First-principles data

Task: estimate the r2SCAN result for the 193Ir Mössbauer resonance in tetragonal SnIrRhSc (I-4m2, no. 119).
Answer: isomer shift against Ir metal (Ir) -0.29 mm/s, quadrupole splitting (Ir) 1.24 mm/s, field gradient Vzz (Ir) 8.03 ×10²¹ V/m² and field gradient's asymmetry (Ir) 0.00

Q: What does r2SCAN give for the 193Ir Mössbauer resonance in rhombohedral Ir3PdBa2O12 (R-3m, no. 166)?
A: The isomer shift against Ir metal (Ir) is 0.47 mm/s, the quadrupole splitting (Ir) is -4.45 mm/s, the field gradient Vzz (Ir) is -27.2 ×10²¹ V/m² and the field gradient's asymmetry (Ir) is 0.61.

Q: What does r2SCAN give for the 193Ir Mössbauer resonance in monoclinic IrLa2NaO6 (P2_1/c, no. 14)?
A: The isomer shift against Ir metal (Ir) is 0.00 mm/s, the quadrupole splitting (Ir) is 3.78 mm/s, the field gradient Vzz (Ir) is 24.5 ×10²¹ V/m² and the field gradient's asymmetry (Ir) is 0.13.

Task: estimate the r2SCAN result for the 193Ir Mössbauer resonance in monoclinic Au2IrLa4 (C2/m, no. 12).
Answer: isomer shift against Ir metal (Ir) 3.64 mm/s, quadrupole splitting (Ir) 3.22 mm/s, field gradient Vzz (Ir) 20.6 ×10²¹ V/m² and field gradient's asymmetry (Ir) 0.28

Task: estimate the r2SCAN result for the 193Ir Mössbauer resonance in monoclinic AgIrCa4 (C2/c, no. 15).
Answer: isomer shift against Ir metal (Ir) 1.74 mm/s, quadrupole splitting (Ir) -4.70 mm/s, field gradient Vzz (Ir) -30.4 ×10²¹ V/m² and field gradient's asymmetry (Ir) 0.10